Relaxed structures from a DFT study of Co at the Σ9 (114)[1-10] symmetric tilt grain boundary in fcc Ir

They can include metastable forms and reference structures, such as a clean host or a free molecule. Learned potentials proposed many of the starting structures, and made any amorphous part.

A periodic cell (CoIr199, net moment 2.3 μB), relaxed in r2SCAN with the first 36 atoms held:
200
Lattice="10.8752 0 0 5.4376 11.5349 0 0 0 23.2829" pbc="T T T"
Ir 4.758 9.458 0.509
Ir 7.477 9.458 0.509
Ir 10.196 9.458 0.509
Ir 12.914 9.458 0.509
Ir 3.399 4.571 0.567
Ir 6.117 4.571 0.567
Ir 8.836 4.571 0.567
Ir 11.555 4.571 0.567
Ir 0.68 0.226 0.78
Ir 3.399 0.226 0.78
Ir 6.117 0.226 0.78
Ir 8.836 0.226 0.78
Ir 6.117 7.232 1.702
Ir 8.836 7.232 1.702
Ir 11.555 7.232 1.702
Ir 14.274 7.232 1.702
Ir 2.039 2.496 1.785
Ir 4.758 2.496 1.785
Ir 7.477 2.496 1.785
Ir 10.196 2.496 1.785
Ir 4.758 4.405 21.476
Ir 7.477 4.405 21.476
Ir 10.196 4.405 21.476
Ir 12.914 4.405 21.476
Ir 6.117 8.802 21.663
Ir 8.836 8.802 21.663
Ir 11.555 8.802 21.663
Ir 14.274 8.802 21.663
Ir 2.039 1.825 22.407
Ir 4.758 1.825 22.407
Ir 7.477 1.825 22.407
Ir 10.196 1.825 22.407
Ir 4.758 6.691 22.827
Ir 7.477 6.691 22.827
Ir 10.196 6.691 22.827
Ir 12.914 6.691 22.827
Ir 6.118 9.695 2.722
Ir 8.837 9.695 2.722
Ir 11.556 9.695 2.723
Ir 14.275 9.695 2.723
Ir 4.758 5.189 2.885
Ir 7.478 5.19 2.885
Ir 10.197 5.189 2.885
Ir 12.915 5.19 2.885
Ir 0.679 0.719 3.386
Ir 3.397 0.719 3.386
Ir 6.116 0.719 3.386
Ir 8.836 0.719 3.385
Ir 4.759 7.769 3.962
Ir 7.477 7.769 3.962
Ir 10.196 7.768 3.962
Ir 12.915 7.769 3.962
Ir 3.398 3.273 4.185
Ir 6.118 3.272 4.183
Ir 8.838 3.272 4.182
Ir 11.558 3.273 4.185
Ir 7.478 10.381 4.892
Ir 10.196 10.38 4.891
Ir 12.915 10.38 4.891
Ir 15.634 10.38 4.891
Ir 3.398 5.843 5.209
Ir 6.117 5.844 5.209
Ir 8.837 5.843 5.208
Ir 11.556 5.843 5.209
Ir 2.041 1.37 5.624
Ir 4.759 1.369 5.622
Ir 7.478 1.369 5.621
Ir 10.198 1.369 5.621
Ir 6.119 8.444 6.212
Ir 8.837 8.444 6.213
Ir 11.556 8.443 6.213
Ir 14.275 8.443 6.213
Ir 2.039 3.901 6.473
Ir 4.757 3.896 6.463
Ir 7.476 3.897 6.461
Ir 10.196 3.896 6.463
Ir 6.119 10.971 7.141
Ir 8.838 10.971 7.142
Ir 11.557 10.971 7.14
Ir 14.275 10.971 7.14
Ir 4.758 6.522 7.496
Ir 7.478 6.522 7.497
Ir 10.197 6.521 7.496
Ir 12.915 6.524 7.5
Ir 3.4 1.957 7.904
Ir 6.117 1.957 7.9
Ir 8.837 1.957 7.9
Ir 11.554 1.957 7.904
Ir 4.759 9.044 8.524
Ir 7.477 9.043 8.523
Ir 10.195 9.044 8.523
Ir 12.915 9.043 8.524
Ir 6.116 4.58 8.638
Ir 8.837 4.58 8.638
Ir 3.398 4.583 8.65
Ir 11.556 4.583 8.651
Ir 2.042 0.098 9.444
Ir 4.76 0.098 9.439
Ir 7.48 0.098 9.439
Ir 10.199 0.098 9.438
Ir 3.395 7.132 9.847
Ir 6.115 7.133 9.847
Ir 8.84 7.133 9.847
Ir 11.56 7.132 9.848
Ir 2.039 2.731 10.024
Ir 4.759 2.734 10.02
Ir 7.477 2.73 10.019
Ir 10.195 2.734 10.02
Ir 6.12 9.713 10.771
Ir 8.838 9.713 10.771
Ir 11.556 9.716 10.767
Ir 14.277 9.716 10.767
Ir 3.372 4.826 11.217
Ir 6.119 4.838 11.184
Ir 8.836 4.838 11.183
Ir 11.583 4.826 11.217
Ir 3.397 2.122 12.16
Ir 6.116 2.092 12.152
Ir 8.838 2.091 12.152
Ir 11.557 2.12 12.16
Ir 4.749 6.939 12.217
Ir 10.206 6.939 12.217
Ir 12.915 6.923 12.239
Ir 7.477 6.953 12.216
Ir 7.479 11.333 12.413
Ir 10.193 11.318 12.42
Ir 12.916 11.317 12.418
Ir 15.639 11.318 12.42
Co 2.04 4.319 13.347
Ir 4.752 4.304 13.347
Ir 7.478 4.305 13.347
Ir 10.203 4.304 13.348
Ir 6.116 9.029 13.429
Ir 8.839 9.028 13.43
Ir 11.556 9.051 13.418
Ir 14.275 9.05 13.418
Ir 2.038 1.827 14.346
Ir 4.75 1.841 14.362
Ir 7.476 1.841 14.363
Ir 10.202 1.841 14.362
Ir 3.395 6.34 14.527
Ir 6.114 6.343 14.531
Ir 8.841 6.344 14.53
Ir 11.561 6.34 14.526
Ir 7.478 10.813 15.025
Ir 10.197 10.818 15.026
Ir 12.915 10.816 15.024
Ir 15.633 10.818 15.026
Ir 3.382 3.767 15.572
Ir 6.111 3.765 15.6
Ir 8.841 3.764 15.6
Ir 11.57 3.767 15.572
Ir 4.757 8.265 15.824
Ir 7.477 8.276 15.814
Ir 10.197 8.265 15.823
Ir 12.915 8.264 15.812
Ir 0.682 1.154 16.53
Ir 3.396 1.154 16.53
Ir 6.116 1.157 16.531
Ir 8.837 1.157 16.531
Ir 4.756 5.69 16.84
Ir 7.477 5.688 16.843
Ir 10.198 5.69 16.84
Ir 12.915 5.686 16.837
Ir 6.114 10.159 17.258
Ir 8.841 10.159 17.258
Ir 11.556 10.167 17.263
Ir 14.274 10.167 17.262
Ir 2.039 3.091 17.847
Ir 4.755 3.094 17.846
Ir 10.199 3.094 17.846
Ir 7.477 3.09 17.852
Ir 6.118 7.635 18.099
Ir 8.835 7.635 18.099
Ir 11.556 7.636 18.097
Ir 14.271 7.636 18.097
Ir 2.039 0.563 18.778
Ir 4.756 0.561 18.779
Ir 7.477 0.563 18.778
Ir 10.197 0.561 18.779
Ir 3.398 5.013 19.128
Ir 6.118 5.014 19.13
Ir 8.836 5.014 19.13
Ir 11.555 5.013 19.127
Ir 4.758 9.577 19.544
Ir 7.477 9.576 19.54
Ir 10.196 9.577 19.544
Ir 12.914 9.578 19.543
Ir 3.397 2.489 20.16
Ir 6.113 2.491 20.154
Ir 8.839 2.491 20.154
Ir 11.554 2.489 20.16
Ir 4.757 6.954 20.277
Ir 7.476 6.954 20.277
Ir 10.195 6.955 20.277
Ir 12.914 6.954 20.277
Ir 6.118 11.436 21.081
Ir 8.836 11.436 21.08
Ir 11.555 11.437 21.078
Ir 14.273 11.437 21.078

A periodic cell (CoIr199, net moment 1.9 μB), relaxed in r2SCAN with the first 36 atoms held:
200
Lattice="10.8752 0 0 5.4376 11.5349 0 0 0 23.2829" pbc="T T T"
Ir 4.758 9.458 0.509
Ir 7.477 9.458 0.509
Ir 10.196 9.458 0.509
Ir 12.914 9.458 0.509
Ir 3.399 4.571 0.567
Ir 6.117 4.571 0.567
Ir 8.836 4.571 0.567
Ir 11.555 4.571 0.567
Ir 0.68 0.226 0.78
Ir 3.399 0.226 0.78
Ir 6.117 0.226 0.78
Ir 8.836 0.226 0.78
Ir 6.117 7.232 1.702
Ir 8.836 7.232 1.702
Ir 11.555 7.232 1.702
Ir 14.274 7.232 1.702
Ir 2.039 2.496 1.785
Ir 4.758 2.496 1.785
Ir 7.477 2.496 1.785
Ir 10.196 2.496 1.785
Ir 4.758 4.405 21.476
Ir 7.477 4.405 21.476
Ir 10.196 4.405 21.476
Ir 12.914 4.405 21.476
Ir 6.117 8.802 21.663
Ir 8.836 8.802 21.663
Ir 11.555 8.802 21.663
Ir 14.274 8.802 21.663
Ir 2.039 1.825 22.407
Ir 4.758 1.825 22.407
Ir 7.477 1.825 22.407
Ir 10.196 1.825 22.407
Ir 4.758 6.691 22.827
Ir 7.477 6.691 22.827
Ir 10.196 6.691 22.827
Ir 12.914 6.691 22.827
Ir 6.118 9.695 2.725
Ir 8.837 9.696 2.723
Ir 11.556 9.697 2.722
Ir 14.275 9.696 2.723
Ir 4.76 5.191 2.882
Ir 7.477 5.191 2.882
Ir 10.197 5.189 2.884
Ir 12.914 5.189 2.884
Ir 0.679 0.716 3.388
Ir 3.388 0.72 3.387
Ir 6.117 0.717 3.382
Ir 8.845 0.72 3.387
Ir 4.755 7.765 3.961
Ir 7.481 7.765 3.961
Ir 10.196 7.771 3.96
Ir 12.915 7.771 3.96
Ir 3.4 3.273 4.178
Ir 6.119 3.272 4.181
Ir 8.837 3.273 4.178
Ir 11.556 3.27 4.189
Ir 7.474 10.385 4.894
Ir 10.195 10.383 4.891
Ir 12.917 10.383 4.891
Ir 15.637 10.385 4.894
Ir 3.397 5.842 5.204
Ir 8.838 5.842 5.204
Ir 11.556 5.844 5.208
Ir 6.118 5.853 5.21
Ir 2.033 1.373 5.639
Ir 4.756 1.372 5.615
Ir 7.482 1.372 5.615
Ir 10.206 1.373 5.639
Ir 6.118 8.447 6.211
Ir 8.835 8.448 6.211
Ir 11.556 8.444 6.21
Ir 14.277 8.448 6.211
Ir 2.033 3.887 6.462
Ir 4.754 3.897 6.455
Ir 7.48 3.897 6.455
Ir 10.201 3.888 6.462
Ir 8.83 10.98 7.141
Ir 11.557 10.975 7.139
Ir 14.283 10.98 7.141
Ir 6.119 11.01 7.154
Ir 4.756 6.521 7.493
Ir 7.481 6.521 7.493
Ir 10.199 6.523 7.492
Ir 12.913 6.523 7.492
Ir 3.391 1.96 7.896
Ir 6.118 1.959 7.895
Ir 8.844 1.96 7.895
Co 11.555 1.961 7.889
Ir 4.761 9.049 8.518
Ir 7.475 9.049 8.518
Ir 10.195 9.048 8.518
Ir 12.916 9.048 8.518
Ir 3.391 4.571 8.629
Ir 6.117 4.576 8.629
Ir 8.843 4.571 8.629
Ir 11.555 4.554 8.616
Ir 2.037 0.102 9.434
Ir 4.758 0.1 9.443
Ir 7.482 0.1 9.444
Ir 10.204 0.103 9.432
Ir 3.399 7.133 9.835
Ir 6.118 7.134 9.836
Ir 8.838 7.133 9.835
Ir 11.556 7.131 9.836
Ir 2.021 2.714 9.985
Ir 4.756 2.731 10.014
Ir 7.48 2.731 10.014
Ir 10.215 2.715 9.985
Ir 6.12 9.714 10.761
Ir 8.836 9.713 10.763
Ir 11.557 9.701 10.766
Ir 14.28 9.713 10.762
Ir 3.397 4.84 11.176
Ir 6.118 4.84 11.176
Ir 8.839 4.84 11.175
Ir 11.556 4.828 11.168
Ir 3.394 2.099 12.143
Ir 6.118 2.088 12.144
Ir 8.841 2.097 12.142
Ir 11.555 2.092 12.136
Ir 4.756 6.948 12.208
Ir 7.48 6.949 12.208
Ir 10.197 6.954 12.207
Ir 12.914 6.954 12.207
Ir 7.478 11.315 12.415
Ir 10.197 11.314 12.409
Ir 12.917 11.314 12.409
Ir 15.637 11.315 12.416
Ir 2.039 4.302 13.338
Ir 4.758 4.302 13.339
Ir 7.478 4.302 13.339
Ir 10.198 4.302 13.338
Ir 6.118 9.037 13.419
Ir 8.837 9.037 13.42
Ir 11.556 9.037 13.423
Ir 14.275 9.038 13.42
Ir 2.037 1.833 14.353
Ir 4.755 1.833 14.351
Ir 7.48 1.833 14.351
Ir 10.197 1.834 14.354
Ir 3.399 6.344 14.523
Ir 6.118 6.346 14.523
Ir 8.838 6.345 14.523
Ir 11.556 6.346 14.521
Ir 7.478 10.813 15.023
Ir 10.196 10.815 15.021
Ir 12.915 10.815 15.021
Ir 15.634 10.813 15.023
Ir 3.398 3.761 15.597
Ir 6.117 3.759 15.596
Ir 8.836 3.761 15.597
Ir 11.555 3.762 15.596
Ir 4.758 8.262 15.818
Ir 7.478 8.262 15.819
Ir 10.196 8.263 15.819
Ir 12.915 8.263 15.819
Ir 0.68 1.153 16.527
Ir 3.398 1.153 16.526
Ir 6.117 1.153 16.525
Ir 8.836 1.153 16.526
Ir 4.759 5.688 16.842
Ir 7.477 5.688 16.842
Ir 10.196 5.689 16.843
Ir 12.915 5.689 16.843
Ir 6.118 10.164 17.26
Ir 8.837 10.164 17.26
Ir 11.556 10.165 17.26
Ir 14.275 10.165 17.26
Ir 2.039 3.091 17.849
Ir 4.758 3.09 17.848
Ir 7.477 3.09 17.848
Ir 10.196 3.091 17.849
Ir 6.117 7.636 18.098
Ir 8.835 7.636 18.098
Ir 11.555 7.636 18.098
Ir 14.274 7.636 18.098
Ir 2.039 0.561 18.777
Ir 4.758 0.561 18.776
Ir 7.477 0.561 18.776
Ir 10.196 0.561 18.776
Ir 3.399 5.012 19.129
Ir 6.118 5.011 19.13
Ir 8.836 5.012 19.129
Ir 11.555 5.012 19.13
Ir 4.758 9.577 19.542
Ir 7.477 9.577 19.542
Ir 10.196 9.577 19.542
Ir 12.915 9.577 19.542
Ir 3.397 2.489 20.159
Ir 6.116 2.488 20.158
Ir 8.835 2.489 20.159
Ir 11.554 2.489 20.159
Ir 4.757 6.954 20.276
Ir 7.476 6.954 20.277
Ir 10.195 6.954 20.276
Ir 12.914 6.954 20.276
Ir 6.117 11.436 21.081
Ir 8.836 11.437 21.078
Ir 11.555 11.436 21.079
Ir 14.274 11.437 21.078

A periodic cell (CoIr199, net moment 2.6 μB), relaxed in r2SCAN with the first 36 atoms held:
200
Lattice="10.8752 0 0 5.4376 11.5349 0 0 0 23.2829" pbc="T T T"
Ir 4.758 9.458 0.509
Ir 7.477 9.458 0.509
Ir 10.196 9.458 0.509
Ir 12.914 9.458 0.509
Ir 3.399 4.571 0.567
Ir 6.117 4.571 0.567
Ir 8.836 4.571 0.567
Ir 11.555 4.571 0.567
Ir 0.68 0.226 0.78
Ir 3.399 0.226 0.78
Ir 6.117 0.226 0.78
Ir 8.836 0.226 0.78
Ir 6.117 7.232 1.702
Ir 8.836 7.232 1.702
Ir 11.555 7.232 1.702
Ir 14.274 7.232 1.702
Ir 2.039 2.496 1.785
Ir 4.758 2.496 1.785
Ir 7.477 2.496 1.785
Ir 10.196 2.496 1.785
Ir 4.758 4.405 21.476
Ir 7.477 4.405 21.476
Ir 10.196 4.405 21.476
Ir 12.914 4.405 21.476
Ir 6.117 8.802 21.663
Ir 8.836 8.802 21.663
Ir 11.555 8.802 21.663
Ir 14.274 8.802 21.663
Ir 2.039 1.825 22.407
Ir 4.758 1.825 22.407
Ir 7.477 1.825 22.407
Ir 10.196 1.825 22.407
Ir 4.758 6.691 22.827
Ir 7.477 6.691 22.827
Ir 10.196 6.691 22.827
Ir 12.914 6.691 22.827
Ir 6.119 9.698 2.72
Ir 8.837 9.698 2.72
Ir 11.552 9.697 2.725
Ir 14.279 9.698 2.725
Ir 4.759 5.191 2.882
Ir 7.478 5.193 2.885
Ir 10.197 5.191 2.882
Ir 12.916 5.192 2.882
Ir 0.679 0.719 3.388
Ir 3.399 0.718 3.388
Ir 6.119 0.721 3.383
Ir 8.833 0.721 3.383
Ir 4.762 7.77 3.96
Ir 7.478 7.774 3.963
Ir 10.193 7.77 3.96
Ir 12.915 7.771 3.961
Ir 3.399 3.272 4.179
Ir 6.12 3.274 4.177
Ir 8.836 3.274 4.176
Ir 11.557 3.273 4.179
Ir 7.478 10.384 4.895
Ir 10.2 10.382 4.882
Ir 12.915 10.385 4.893
Ir 15.631 10.381 4.883
Ir 3.4 5.848 5.204
Ir 6.116 5.841 5.208
Ir 8.839 5.842 5.208
Ir 11.555 5.848 5.204
Ir 2.041 1.369 5.631
Ir 4.759 1.369 5.622
Ir 7.479 1.372 5.623
Ir 10.198 1.369 5.623
Ir 11.555 8.45 6.209
Ir 14.276 8.45 6.209
Ir 6.12 8.452 6.212
Ir 8.836 8.452 6.212
Ir 2.039 3.902 6.458
Ir 4.758 3.899 6.456
Ir 7.477 3.903 6.458
Ir 10.195 3.9 6.456
Ir 11.551 10.981 7.138
Ir 14.281 10.981 7.138
Ir 6.128 10.986 7.152
Ir 8.829 10.986 7.152
Ir 4.761 6.533 7.496
Ir 7.478 6.535 7.5
Ir 10.195 6.533 7.496
Ir 12.916 6.527 7.49
Ir 3.401 1.967 7.896
Ir 6.116 1.961 7.903
Ir 8.839 1.961 7.903
Ir 11.553 1.967 7.897
Ir 4.766 9.06 8.518
Ir 7.478 9.076 8.525
Ir 10.189 9.06 8.518
Ir 12.915 9.053 8.515
Ir 3.399 4.584 8.63
Ir 6.116 4.581 8.631
Ir 8.838 4.581 8.631
Ir 11.555 4.584 8.63
Ir 4.744 0.09 9.433
Ir 7.48 0.102 9.445
Ir 10.216 0.091 9.433
Co 2.042 0.103 9.47
Ir 3.401 7.141 9.835
Ir 6.12 7.143 9.84
Ir 8.836 7.143 9.84
Ir 11.554 7.141 9.835
Ir 2.04 2.735 10.014
Ir 4.75 2.735 10.017
Ir 7.477 2.738 10.017
Ir 10.205 2.736 10.018
Ir 6.12 9.709 10.766
Ir 8.839 9.709 10.766
Ir 11.558 9.706 10.766
Ir 14.276 9.706 10.766
Ir 6.118 4.848 11.179
Ir 8.838 4.848 11.179
Ir 3.398 4.855 11.177
Ir 11.557 4.855 11.177
Ir 3.389 2.031 12.129
Ir 11.565 2.03 12.129
Ir 6.115 2.073 12.143
Ir 8.839 2.073 12.143
Ir 4.756 6.949 12.215
Ir 10.199 6.949 12.216
Ir 7.478 6.969 12.205
Ir 12.915 6.967 12.209
Ir 7.48 11.261 12.447
Ir 10.196 11.293 12.417
Ir 12.917 11.302 12.414
Ir 15.638 11.293 12.417
Ir 2.04 4.295 13.332
Ir 4.758 4.295 13.335
Ir 7.478 4.294 13.336
Ir 10.198 4.295 13.335
Ir 6.117 9.03 13.435
Ir 8.838 9.029 13.437
Ir 11.555 9.037 13.429
Ir 14.276 9.036 13.431
Ir 2.039 1.833 14.353
Ir 4.755 1.834 14.354
Ir 7.476 1.832 14.356
Ir 10.198 1.833 14.354
Ir 3.398 6.338 14.524
Ir 6.118 6.339 14.523
Ir 8.837 6.338 14.523
Ir 11.557 6.338 14.524
Ir 7.478 10.811 15.043
Ir 10.199 10.812 15.028
Ir 12.915 10.814 15.026
Ir 15.632 10.812 15.028
Ir 3.398 3.76 15.594
Ir 6.117 3.759 15.596
Ir 8.836 3.759 15.596
Ir 11.555 3.76 15.594
Ir 4.756 8.258 15.821
Ir 7.477 8.254 15.823
Ir 10.198 8.257 15.821
Ir 12.915 8.259 15.82
Ir 0.68 1.152 16.528
Ir 3.398 1.152 16.528
Ir 6.117 1.153 16.526
Ir 8.837 1.153 16.527
Ir 4.758 5.686 16.843
Ir 7.477 5.686 16.843
Ir 10.196 5.686 16.843
Ir 12.915 5.686 16.843
Ir 6.117 10.162 17.263
Ir 8.838 10.162 17.264
Ir 11.556 10.162 17.263
Ir 14.275 10.163 17.263
Ir 2.039 3.09 17.849
Ir 4.758 3.09 17.849
Ir 7.477 3.09 17.849
Ir 10.196 3.09 17.849
Ir 6.117 7.633 18.099
Ir 8.836 7.633 18.099
Ir 11.555 7.634 18.1
Ir 14.273 7.634 18.1
Ir 2.039 0.561 18.779
Ir 4.758 0.56 18.778
Ir 7.477 0.56 18.776
Ir 10.195 0.561 18.777
Ir 3.399 5.011 19.13
Ir 6.117 5.012 19.13
Ir 8.836 5.012 19.13
Ir 11.555 5.012 19.129
Ir 4.758 9.576 19.544
Ir 7.477 9.576 19.543
Ir 10.197 9.576 19.544
Ir 12.915 9.576 19.544
Ir 3.398 2.488 20.159
Ir 6.117 2.488 20.159
Ir 8.835 2.488 20.159
Ir 11.554 2.488 20.159
Ir 4.757 6.953 20.278
Ir 7.476 6.953 20.278
Ir 10.195 6.953 20.278
Ir 12.914 6.953 20.278
Ir 6.117 11.436 21.081
Ir 8.836 11.436 21.081
Ir 11.555 11.436 21.08
Ir 14.274 11.436 21.08

A slab (CoIr199, net moment 3.3 μB), relaxed in r2SCAN with the first 36 atoms held:
200
Lattice="10.8752 0 0 5.4376 11.5349 0 0 0 35.73" pbc="T T F"
Ir 2.04 4.224 15.573
Ir 4.759 4.224 15.573
Ir 7.477 4.224 15.573
Ir 10.196 4.224 15.573
Ir 6.118 8.422 16.151
Ir 8.837 8.422 16.151
Ir 11.555 8.422 16.151
Ir 14.274 8.422 16.151
Ir 2.04 1.862 16.715
Ir 4.759 1.862 16.715
Ir 7.477 1.862 16.715
Ir 10.196 1.862 16.715
Ir 4.759 6.303 17.214
Ir 7.477 6.303 17.214
Ir 10.196 6.303 17.214
Ir 12.915 6.303 17.214
Ir 4.759 9.906 17.844
Ir 7.477 9.906 17.844
Ir 10.196 9.906 17.844
Ir 12.915 9.906 17.844
Ir 3.399 4.138 17.882
Ir 6.118 4.138 17.882
Ir 8.837 4.138 17.882
Ir 11.555 4.138 17.882
Ir 0.68 0.536 18.513
Ir 3.399 0.536 18.513
Ir 6.118 0.536 18.513
Ir 8.837 0.536 18.513
Ir 6.118 7.629 19.012
Ir 8.837 7.629 19.012
Ir 11.555 7.629 19.012
Ir 14.274 7.629 19.012
Ir 2.04 2.655 19.575
Ir 4.759 2.655 19.575
Ir 7.477 2.655 19.575
Ir 10.196 2.655 19.575
Ir 6.111 1.83 6.507
Ir 8.846 1.831 6.507
Ir 3.378 1.833 6.561
Ir 11.578 1.834 6.561
Ir 10.187 11.046 7.029
Ir 12.917 11.045 7.017
Ir 15.646 11.047 7.029
Ir 7.478 11.097 7.051
Ir 2.041 3.936 7.618
Ir 4.757 4.009 7.627
Ir 7.479 4.014 7.616
Ir 10.201 4.008 7.627
Ir 6.117 8.854 8.003
Ir 8.84 8.854 8.004
Ir 11.555 8.866 7.999
Ir 14.277 8.866 7.999
Ir 7.478 1.547 8.658
Co 2.04 1.551 8.697
Ir 4.757 1.558 8.674
Ir 10.198 1.558 8.675
Ir 3.398 6.054 8.788
Ir 6.116 6.056 8.782
Ir 8.842 6.056 8.782
Ir 11.561 6.054 8.789
Ir 7.478 10.563 9.509
Ir 10.193 10.565 9.521
Ir 12.916 10.553 9.52
Ir 15.64 10.565 9.521
Ir 3.395 3.509 9.853
Ir 6.121 3.504 9.87
Ir 8.835 3.505 9.87
Ir 11.561 3.509 9.853
Ir 4.758 7.961 10.165
Ir 7.477 7.962 10.159
Ir 10.197 7.96 10.165
Ir 12.915 7.954 10.158
Ir 0.687 0.907 10.864
Ir 3.395 0.906 10.864
Ir 6.12 0.902 10.879
Ir 8.837 0.902 10.879
Ir 4.76 5.464 11.101
Ir 7.477 5.474 11.092
Ir 10.195 5.464 11.101
Ir 12.915 5.461 11.091
Ir 6.122 9.916 11.719
Ir 8.833 9.916 11.719
Ir 11.553 9.917 11.724
Ir 14.278 9.917 11.723
Ir 2.041 2.852 12.1
Ir 4.757 2.855 12.108
Ir 7.478 2.854 12.11
Ir 10.199 2.855 12.108
Ir 6.115 7.385 12.467
Ir 8.841 7.385 12.467
Ir 11.557 7.393 12.471
Ir 14.274 7.393 12.471
Ir 2.041 0.289 13.162
Ir 4.756 0.29 13.167
Ir 7.478 0.289 13.171
Ir 10.2 0.29 13.167
Ir 3.398 4.798 13.339
Ir 6.118 4.8 13.34
Ir 8.836 4.799 13.34
Ir 11.557 4.798 13.339
Ir 4.76 9.322 14.007
Ir 7.478 9.325 14.004
Ir 10.196 9.322 14.007
Ir 12.915 9.322 14.003
Ir 3.398 2.227 14.4
Ir 6.119 2.231 14.401
Ir 8.837 2.231 14.402
Ir 11.557 2.227 14.4
Ir 4.759 6.699 14.642
Ir 7.478 6.7 14.64
Ir 10.196 6.699 14.643
Ir 12.915 6.698 14.643
Ir 11.554 11.212 15.547
Ir 14.275 11.213 15.547
Ir 6.116 11.209 15.575
Ir 8.837 11.209 15.574
Ir 4.758 5.439 20.161
Ir 7.476 5.44 20.16
Ir 10.195 5.439 20.161
Ir 12.914 5.439 20.161
Ir 6.117 9.987 20.154
Ir 8.836 9.987 20.154
Ir 11.555 9.986 20.154
Ir 14.274 9.986 20.154
Ir 0.68 0.93 21.085
Ir 3.399 0.93 21.085
Ir 6.118 0.93 21.085
Ir 8.837 0.93 21.085
Ir 4.758 7.993 21.326
Ir 7.478 7.993 21.326
Ir 10.197 7.993 21.326
Ir 12.915 7.993 21.326
Ir 3.4 3.554 21.722
Ir 6.118 3.554 21.722
Ir 8.837 3.554 21.722
Ir 11.556 3.554 21.722
Ir 7.477 10.566 22.387
Ir 10.196 10.566 22.387
Ir 12.915 10.566 22.387
Ir 15.634 10.566 22.387
Ir 3.4 6.055 22.56
Ir 6.119 6.055 22.56
Ir 8.838 6.055 22.56
Ir 11.556 6.055 22.56
Ir 2.04 1.621 23.258
Ir 4.759 1.621 23.258
Ir 7.478 1.621 23.258
Ir 10.197 1.621 23.258
Ir 6.119 8.621 23.618
Ir 8.837 8.621 23.618
Ir 11.556 8.621 23.618
Ir 14.275 8.621 23.618
Ir 2.04 4.145 24.004
Ir 4.759 4.145 24.004
Ir 7.478 4.145 24.004
Ir 10.197 4.145 24.004
Ir 6.118 11.227 24.632
Ir 8.837 11.227 24.632
Ir 11.556 11.227 24.632
Ir 14.274 11.227 24.632
Ir 4.76 6.668 24.853
Ir 7.478 6.668 24.853
Ir 10.197 6.668 24.853
Ir 12.916 6.668 24.853
Ir 3.399 2.189 25.564
Ir 6.118 2.189 25.564
Ir 8.837 2.189 25.564
Ir 11.556 2.189 25.564
Ir 4.759 9.273 25.868
Ir 7.478 9.273 25.868
Ir 10.197 9.273 25.868
Ir 12.916 9.273 25.868
Ir 3.401 4.786 26.21
Ir 6.119 4.786 26.21
Ir 8.838 4.786 26.21
Ir 11.557 4.786 26.21
Ir 2.042 0.29 26.947
Ir 4.761 0.29 26.946
Ir 7.479 0.29 26.947
Ir 10.198 0.29 26.946
Ir 6.119 7.313 27.065
Ir 8.837 7.313 27.065
Ir 11.556 7.313 27.065
Ir 14.275 7.313 27.065
Ir 2.041 3.092 27.73
Ir 4.76 3.092 27.73
Ir 7.479 3.092 27.73
Ir 10.197 3.093 27.73
Ir 6.12 9.776 28.119
Ir 8.838 9.776 28.119
Ir 11.557 9.776 28.119
Ir 14.276 9.776 28.119
Ir 3.401 5.277 28.711
Ir 6.12 5.277 28.711
Ir 8.839 5.277 28.711
Ir 11.558 5.277 28.711
Ir 4.76 7.608 29.228
Ir 7.479 7.608 29.228
Ir 10.198 7.608 29.228
Ir 12.916 7.607 29.228
